rhombohedral TlZnScSe3 (thallium zinc scandium selenide) [R3m, No. 160]
functional: hybrid DFT (HSE06)
E_form: -1.21 eV/atom

triclinic Zr22UCaO24N16 [P1, No. 1]
functional: r²SCANh
E_form: -2.90 eV/atom

K5In2SbTe4S4 [P-42m]
functional: r²SCAN+rVV10
E_form: -0.93 eV/atom

Zr2Au3Al4 [Cmce]
functional: DFT (r2SCAN)
E_form: -0.61 eV/atom

Sr3P2H4 [P21/m]
functional: DFT (r2SCAN)
E_form: -0.78 eV/atom

orthorhombic Gd2HfO5 (gadolinium hafnium oxide) [Cmcm, No. 63]
functional: DFT (r2SCAN)
E_form: -3.73 eV/atom

rhombohedral La3Se2F2 [R-3m, No. 166]
functional: DFT (r2SCAN)
E_form: -2.92 eV/atom

orthorhombic WSi (tungsten silicide) [Pnma, No. 62]
functional: DFT (r2SCAN)
E_form: -0.12 eV/atom

monoclinic PbY8Ta3O21 (lead yttrium tantalum oxide) [C2, No. 5]
functional: r²SCANh
E_form: -3.51 eV/atom

triclinic Ag5Hf2F13 (silver hafnium fluoride) [P1, No. 1]
functional: r²SCAN+rVV10
E_form: -2.62 eV/atom

monoclinic TaSn11Mg5CuO30 [Cm, No. 8]
functional: hybrid DFT (HSE06)
E_form: -1.91 eV/atom

monoclinic Ir3PtSn4 intermetallic [P2_1/c, No. 14]
functional: DFT (r2SCAN)
E_form: -0.35 eV/atom

2H-VSe2
functional: optB86b-vdW
E_form: -0.72 eV/atom

trigonal Be4ScTe6 (beryllium scandium telluride) [P-3m1, No. 164]
functional: DFT (r2SCAN)
E_form: -0.59 eV/atom

tetragonal GaPtSrBaO2 [P4/nmm, No. 129]
functional: DFT (r2SCAN)
E_form: -2.06 eV/atom

InAlI4 [I-4]
functional: hybrid DFT (HSE06)
E_form: -0.72 eV/atom